Computed values

aqueous [Zn(C6H8N3O2)(H2O)3]⁺, octahedral, singlet, ligand bound by 1 amine N, 1 carboxyl O and 1 ring N, protonated at ring N; ligand, in any protonation state: L-histidinate by B3LYP-D4/C-PCM with 12 explicit outer waters -> average Zn–N(ring) bond length 2.111 angstrom, average Zn–N(amine) bond length 2.130 angstrom, mean coordination bond length ⟨Zn–O(carboxyl)⟩ 2.179 angstrom, Zn–water bond distance (avg.) 2.167 angstrom, number of solute–H···OH₂ hydrogen bonds to the outer waters 7, nHB accepted from outer-shell waters 5